Calculated properties

Calculations on CdS (R3m, no. 160) (P = 4.5 GPa) with DFT (PBEsol) yield a reciprocal of the direction-averaged inverse hole effective mass of 0.330 m_e. When CdS (wurtzite, zincblende) at ambient pressure is measured, the hole mass is 0.8 m_e (300 K).